DFT results

## Fe₃LaBa₂O₉ [P3̄m1], neutral O monovacancy (V(O)) (site 2 of 2), 45-atom supercell
DFT (PBEsol) results
electronic density of states near the Fermi level (within about 0.4 eV): 0.353 states/eV per atom
spin polarisation near the Fermi level: -47.79 %
M_tot per cell: 30.42 Bohr magnetons
largest on-site spin moment: 2.846 Bohr magnetons

## (100) iridium monoboride surface [P4/nmm], 4.3 Å thin film
HSE06 hybrid DFT results
remark: doubtful: it includes the strain energy of another functional's geometry
specific surface energy: 2.6 J/m2

## CrMoW [P3m1], neutral Cr monovacancy (V(Cr)) (next to 3 Cr, 5 Mo and 6 W), supercell size: 36 atoms, reference: pure elements
r2SCAN meta-GGA results
formation energy E_f: 2.8 eV

## SnGeSe2S2 [P1]
TM results
hole eff. mass (directional harmonic avg.): 0.569 m_0

## HfCo2Ni2Ga3 [P-4m2]
DFT (PBEsol) results
V/N: 13 A^3/atom

## (100) Zr₂N₂O surface [I4/mmm], 8.0 Å thin film
HSE06 hybrid DFT results
theoretical minimum direct band gap: 3.780 eV

## Mg4IrPtIn2 [P-6m2]
DFT (PBEsol) results
lowest zone-center optical phonon frequency (negative if imaginary): 52.91 cm^-1

## Cd₄PbSeTe₄ [Fmmm]
r2SCAN-L results
theoretical bandgap energy: 0.0 eV

## Nb₂TeSe₅ [Pm]
HSE06+D3(BJ) results
remark: doubtful: it includes the strain energy of another functional's geometry
enthalpy of formation: -0.7 eV/atom

## Pt2NiCu3 [I41/amd], (001) surface, 16.5 Å film
r2SCAN+rVV10 results
theoretical bandgap energy: 0.0 eV

## CuInHfSe4 [Imma], neutral Se vacancy (next to 1 Cu, 1 Hf and 2 In), 28-atom cell
DFT-LDA results
theoretical E_LUMO − E_HOMO: 0.000 eV

## CdAg₂P₂S₆ [C2/c]
HSE03 results
electron band mass: 0.28 m_0

## MnFe [R-3m]
r2SCAN-L results
electronic density of states near the Fermi level (within about 0.4 eV): 1.222 states/eV per atom
spin polarisation near the Fermi level: 67.05 %
largest on-site spin moment: 2.015 Bohr magnetons

## CuZr₃P [Cmcm]
HSE06 hybrid DFT results
electronic density of states near the Fermi level (within about 0.4 eV): 0.602 states/eV per atom

## Zr₃HfCN₃ [Pm3̄m], neutral N monovacancy (V(N)), supercell size: 32 atoms, reference: pure elements
r2SCAN+rVV10 results
remark: doubtful: it includes the strain energy of another functional's geometry
formation energy E_f: 4.1 eV

## WCo7Rh [Imm2]
MACE-MPA-0 (machine-learned potential) results
Debye temperature from elastic constants: 477.9 K

## Zr2Nb5C3 [R-3m], neutral Nb vacancy (site 2 of 3), 40-atom cell, from the pure elements
r2SCAN+D3(BJ)-ATM results
formation energy E_f: 3.4 eV

## Co₃Si₄ [C2/m]
r2SCAN meta-GGA results
enthalpy of formation: -0.2 eV/atom

## Mn₂K₂RbF₇ [I4/mmm], Ga atom occupying a Mn lattice site (Ga(Mn)), 1 in every 4 substituted
r2SCAN meta-GGA results
remark: not the ground state; doubtful
M_tot per cell: 14 Bohr magnetons

## B2 CdDy
r2SCAN meta-GGA results
enthalpy of formation: -0.2 eV/atom

## ZrPd2Zn2, (100) film, about 11 Å thick (on the ordered crystal's own axes), with Pt for the outermost Pd
HSE06 hybrid DFT results
electronic density of states near the Fermi level (within about 0.2 eV): 0.557 states/eV per atom

## Zn₂Sr₃Ba [P4mm]
HSE06 hybrid DFT results
electronic density of states near the Fermi level (within about 0.4 eV): 0.790 states/eV per atom

## γ-silicon nitride [Fd3̄m], Mg atom occupying a Si lattice site (Mg(Si)) (6-fold site), doped with 4.17% magnesium
HSE06 hybrid DFT results
theoretical maximum gap around the Fermi energy: 4.274 eV
theoretical E_LUMO − E_HOMO: 0.000 eV
experiment: undoped Si3N4 (c (cubic), Fd-3m): band gap 4.8 eV

## VNICl₃ [P1̄], nanosheet, layer number N = 1
r2SCAN+D3(BJ) results
VBM depth below vacuum: 6.9 eV

## (100) ZnCa₂N₂ surface [I4/mmm], 7.1 Å thin film
r2SCAN meta-GGA results
specific surface energy: 1.4 J/m2

## ScMnSi [P4/nmm], (001) surface, 13.3 Å film
DFT (PBEsol) results
work function Φ: 3.3 eV

## ReSTe [P-1], sheet, 1 layer
revTPSS results
remark: doubtful: it includes the strain energy of another functional's geometry
enthalpy of formation: -0.3 eV/atom

## Sn₂ScLa₉ [P4/mmm]
HSE06 hybrid DFT results
electronic density of states near the Fermi level (within about 0.4 eV): 1.070 states/eV per atom

## (010) Pd₂Y₇S₂ surface [Imm2], 14.9 Å thin film
r2SCAN+SOC results
remark: doubtful: it includes the strain energy of another functional's geometry
specific surface energy: 1.4 J/m2

## Al₈Fe₄La [I4/mmm], neutral Al monovacancy (V(Al)) (10-fold site), supercell size: 26 atoms, reference: pure elements
DFT (PBEsol) results
formation energy E_f: 2.7 eV

## Sr2LaAg6, (10-10) film, about 14 Å thick ({11-20} on the underlying hexagonal axes), with Cu for the outermost Ag
DFT (PBEsol) results
work function Φ: 3.1 eV

## PdIrLa₄Te₂ [P2/m], neutral Te antisite on the Ir site (Te(Ir)), supercell size: 32 atoms, reference: pure elements
DFT (PBEsol) results
formation energy E_f: -1.8 eV